Computed values

With r²SCAN, we obtain for Ca2SnSiP4 (space group I-4, no. 82) a hole effective mass (harmonic mean over directions) of 0.470 m_e.

With DFT-LDA, we obtain for Rb3AsS4 (space group I-43m, no. 217) a hole effective mass (harmonic mean over directions) of 1.624 m_e.

Calculations on BaFeSeO6 (space group P312, no. 149) with mBEEF (remark: doubtful) yield a hole effective mass (harmonic mean over directions) of 3.024 m_e.

With MVS, we obtain for 2H-YCuO2 (space group P63/mmc) (-2.4% biaxial strain in the (10-10) plane) (remark: doubtful) a hole effective mass (harmonic mean over directions) of 1.707 m_e.

Calculations on C16H10ZnN4O2 (space group P-1) (at 3 GPa) with rVV10 yield a hole effective mass (harmonic mean over directions) of 1.909 m_e.

With TM, we obtain for K3Ca2F7 (space group I4/mmm, no. 139) (remark: doubtful) a hole effective mass (harmonic mean over directions) of 5.896 m_e.

With GLLB-SC, we obtain for PbZrSe3 (space group Pnma, no. 62) a hole effective mass (harmonic mean over directions) of 0.919 m_e.

With r²SCAN, we obtain for ZrMo2O8 (space group C2/m, no. 12) a hole effective mass (harmonic mean over directions) of 2.248 m_e.

With DFT-LDA, we obtain for H6SeSBr2 (space group R3m) (+0.5% biaxial strain in the (0001) plane) (remark: doubtful) a hole effective mass (harmonic mean over directions) of 0.799 m_e.

Calculations on AgGaS2 (space group P3m1, no. 156) (uniaxially strained by +1.5% along [11-20]) with GLLB-SC yield a hole effective mass (harmonic mean over directions) of 0.613 m_e.

With r²SCAN, we obtain for MgCd2HgS4 (space group I-42m) (-0.8% uniaxial strain along [100]) a hole effective mass (harmonic mean over directions) of 0.417 m_e, a median optical excitation energy of 6.100 eV, a strain-induced change in total energy of 0.156 meV/atom and a uniaxial stress (tension positive) of -0.206 GPa.

With GGA-PBEsol, we obtain for ordered BaS0.25Se0.75 (space group R-3m, no. 166) a hole effective mass (harmonic mean over directions) of 0.490 m_e, a Voigt–Reuss–Hill shear modulus of 23.47 GPa, a VRH Young's modulus of 59.29 GPa, a second-order elastic constant C11 of 71.17 GPa and a second-order elastic constant C12 of 23.01 GPa.

Calculations on dolomite-type MgCdC2O6 (uniaxially strained by -3% along [11-20]) with r²SCAN (remark: doubtful) yield a hole effective mass (harmonic mean over directions) of 2.547 m_e.

With r²SCAN, we obtain for La4InGa3O12 (space group P-1, no. 2) (remark: doubtful) a hole effective mass (harmonic mean over directions) of 2.327 m_e.

Calculations on GaAsO4 (space group P21/c, no. 14) with rSCAN yield a hole effective mass (harmonic mean over directions) of 1.378 m_e.

Calculations on Cd4SnSiO8 (space group P2/m, no. 10) with SOGGA11 yield a hole effective mass (harmonic mean over directions) of 6.186 m_e.

With r²SCAN, we obtain for ScInAlN3 (space group P3m1) a hole effective mass (harmonic mean over directions) of 0.565 m_e.

Calculations on monoclinic Cu2GeS3 (space group Cc, no. 9) ((100)-plane biaxial strain: -3%, cell clamped out of plane) with GGA-PBEsol yield a hole effective mass (harmonic mean over directions) of 0.252 m_e and an avg. in-plane stress (+ = tension) of -6.971 GPa.

Calculations on Nb2Co2SiGe (space group P-4m2, no. 115) with r²SCAN (remark: doubtful) yield a hole effective mass (harmonic mean over directions) of 0.573 m_e.

With HSE, we obtain for FrKMnF5 (space group Pmmm, no. 47) (strained +3.6% in shear between [001] and [100]) (remark: doubtful) a hole effective mass (harmonic mean over directions) of 2.599 m_e.

With TASK, we obtain for C5H5ClIAs (space group P21/m, no. 11) (under an applied pressure of 1 GPa) (remark: doubtful) a hole effective mass (harmonic mean over directions) of 5.535 m_e.

With r²SCAN, we obtain for CdCr2GeO6 (space group R3) (remark: doubtful) a hole effective mass (harmonic mean over directions) of 3.974 m_e.

With AM05, we obtain for RbTaP2O8 (space group C2/m, no. 12) (uniaxially strained by +1% along [001]) (remark: doubtful) a hole effective mass (harmonic mean over directions) of 3.601 m_e.

Calculations on TlCaSbBr6 (space group P312, no. 149) with DFT-LDA yield a hole effective mass (harmonic mean over directions) of 1.282 m_e.

With TASK, we obtain for TlInF6 (space group R-3, no. 148) (remark: doubtful) a hole effective mass (harmonic mean over directions) of 2.170 m_e.

Calculations on CO2 (space group Cmce, no. 64) with r2SCAN+rVV10 yield a hole effective mass (harmonic mean over directions) of 2.678 m_e.

With r²SCAN, we obtain for Sr8TiRuO12 (space group R-3, no. 148) a hole effective mass (harmonic mean over directions) of 6.370 m_e and a maximum site-projected spin moment of 1.495 μB.

Calculations on Ga2AlB2As5 (space group Cm) (-0.5% biaxial strain in the (010) plane) with r²SCAN yield a hole effective mass (harmonic mean over directions) of 0.208 m_e, a strain-induced change in total energy of 0.670 meV/atom and an avg. in-plane stress (+ = tension) of -1.153 GPa.

Calculations on CsErO2 (space group R-3m, no. 166) with r2SCAN-L (remark: doubtful) yield a hole effective mass (harmonic mean over directions) of 1.285 m_e.

With PBEsol+D3(BJ), we obtain for Cu2CdSiS3Te (space group Cm, no. 8) a hole effective mass (harmonic mean over directions) of 0.752 m_e.

With GGA-PBEsol, we obtain for La2MoO6 (space group I-42m) (remark: doubtful) a hole effective mass (harmonic mean over directions) of 2.112 m_e.

Calculations on N (space group P63/mmc, no. 194) (biaxially strained by -1% in the (0001) plane) with GLLB-SC (remark: doubtful) yield a hole effective mass (harmonic mean over directions) of 4.279 m_e.